According to WC, Al3IrTa2 (No. 194) (at 4 gigapascals) has a theoretical band gap Eg of 0.0 eV.

In the lab, unstrained Co3CeB2 (P6/mmm) shows a = 5.058 Å (298 K). According to r2SCAN meta-GGA, Co3CeB2 (No. 191) ((0001) biaxial strain, ε = +1%) has a lattice constant a of 5.071 Å, a unit cell dimension c of 2.943 Å, a calculated density of 8.579 g/cm³, an average distance from each atom to its closest neighbor of 2.217 Å, a min. B–1NN distance of 2.075 Å and a maximum distance from B to its first-shell neighbors of 2.075 Å.

At the DFT (PBEsol) level, CsCl-type NpAs (No. 221) shows a magnetic moment of 1.9 μB per atom.

According to evGW@r2SCAN, ZnCd3Se4 (No. 215) has a theoretical lowest direct band-gap energy E_dir of 1.834 eV.

According to HSE06 hybrid DFT, GaNb2C (No. 166) has a c13 of 112.2 GPa, a c33 of 275.8 GPa, a c44 of 49.40 GPa, a ν_VRH of 0.308, a longitudinal sound velocity vl (polycrystalline) of 6.025 km s⁻¹ and a S-wave velocity of the polycrystalline material of 3.175 km s⁻¹.

At the mTASK level, RbCO (No. 139) shows a me* of 0.77 m0.

At the DFT (PBEsol) level, TiCo6Ge6 (P6/mmm) (-3% uniaxial strain along [11-20], other dimensions held) shows an energy relative to the unstrained structure of 12.61 meV/atom and an axial stress under uniaxial loading (tensile positive) of -10.98 GPa.

Measurements on BiSeI (Pnma) find an optical gap of 1.28 eV (optical absorption). At the PBE0 level, BiSeI (P21/m) shows a theoretical band gap Eg of 2.5 eV.